r2SCAN+U predicts that CaCo$_{2}$F$_{8}$Zn [Cmmm] (remark: without LO-TO splitting) has a highest phonon wavenumber at q = 0 (without LO–TO splitting) of 502 cm^-1.